Within PET-MAD-S 1.6 (machine-learned potential), the (110) LiRuIn2 surface in Fm-3m, no. 225 (film 6.8 angstroms in thickness) is found to have a surface energy of 1.0 J/m2.

the (010) CoFe surface in P21/m, no. 11 (film 4.0 angstroms in thickness) was studied in PBE, where its surface energy equals 2.3 J/m2.

the (110) SnPtS4 surface in Imma, no. 74 (film 10.2 angstroms in thickness) was studied in LDA (remark: doubtful: it includes the strain energy of another functional's geometry), where its surface energy equals 0.7 J/m2.

the (001) TiGe2O6 surface in C2/c, no. 15 (film 5.2 angstroms in thickness) was studied in PBEsol, where its surface energy equals 1.1 J/m2.

the (11-20) CaSiGe surface in R3m, no. 160 (film 9.7 angstroms in thickness) was studied in r2SCAN+D3(BJ) (remark: doubtful: it includes the strain energy of another functional's geometry), where its surface energy equals 1.2 J/m2.

the (100) TiPd2Ag surface in Pmmn, no. 59 (film 6.9 angstroms in thickness) was studied in PBE, where its surface energy equals 1.3 J/m2.

Within MACE-MPA-0 (machine-learned potential), the (100) surface of CoAuGe2 in Pmn21 (3.6 Å film) is found to have a surface energy of 0.7 J/m2.

Within PBE+D3(BJ), the (010) GaAlB2N4 surface in Cm, no. 8 (film 4.2 angstroms in thickness) (remark: doubtful: it includes the strain energy of another functional's geometry) is found to have a surface energy of 1.8 J/m2.